First-principles data

The (11-20) surface of RbCoBiCl6 (P312) (6.7 Å film) was studied in HSE06, where its surface energy equals 0.05 J m⁻².

The (11-20) facet of GaNiTa (P-6m2, no. 187) (6.2 Å film) was studied in PET-OMat-S (machine-learned potential), where its surface energy equals 2.01 J m⁻².

The (110) facet of LiAlSe2 (lithium aluminum selenide) (I-42d, no. 122) (8.3 Å film) was studied in r2SCAN, where its surface energy equals 0.54 J m⁻².

The (001) facet of NiS4V2 (C2/m, no. 12) (10.4 Å film) was studied in vdW-DF2 (remark: doubtful: it includes the strain energy of another functional's geometry), where its surface energy equals 1.65 J m⁻².

The (100) facet of Ba4BiOP (I4mm, no. 107) (5.1 Å film) was studied in PBEsol, where its surface energy equals 0.37 J m⁻².

Within PET-OMAD-S (machine-learned potential), the (110) facet of NbRhZr2 (P4/mmm, no. 123) (11.6 Å film) is found to have a surface energy of 1.68 J m⁻².

The (100) facet of SiTi5 (Cmmm, no. 65) (3.9 Å film) was studied in PBEsol, where its surface energy equals 1.82 J m⁻².

The (110) facet of Rb2SiF6 (rubidium hexafluorosilicate) (Fm-3m, no. 225) (8.9 Å film) was studied in CHGNet 0.3.0 (machine-learned potential), where its surface energy equals 0.17 J m⁻².